Sr$_4$Bi$_2$S (I4/mmm) / AM05 / atomic volume 37 A^3/atom
1T'-WTe$_2$ (P2$_1$/m), two-dimensional (2D) nanosheet, 1 layer / optPBE-vdW / density of states within about 0.2 eV of the Fermi energy 0.154 states/eV per atom